Computed values

oxygen vacancy near the Al₂O₃/Al₀.₂₅Ga₀.₇₅N(0001) interface, 2.7 Å into the amorphous Al2O3 from interface 1, the Ga face, (0001), of Al0.25Ga0.75N against Al2O3, at a site bonded to 4 Al; DFT-HSE06 (remark: one site in one model; a metastable level; includes a wider rearrangement of the stack; this method missed its lab check; includes rebonding); vertical level above valence band of Al0.25Ga0.75N (charge 0 to +1) 0.86 eV; relaxation energy after the vertical transition (charge 0 to +1) 1.69 eV; mass-weighted displacement ΔQ between the charge states (+1/0) 16.3 amu^½ Å
N vacancy near the interface of Si₃N₄ on the polar faces of Al₀.₂₅Ga₀.₇₅N, 3.7 Å into the amorphous Si3N4 from interface 2, the N face, (000-1), of Al0.25Ga0.75N against Si3N4, at a site bonded to 3 Si; DFT-HSE06 (remark: one site in one model; includes a wider rearrangement of the stack; the carrier is trapped on other atoms nearby; not converged with the cell's size; this method missed its lab check; includes rebonding); vertical level above valence band of Al0.25Ga0.75N (charge 0 to -1) 3.22 eV; relaxation energy after the vertical transition (charge 0 to -1) 1.28 eV; mass-weighted displacement ΔQ between the charge states (0/-1) 3.2 amu^½ Å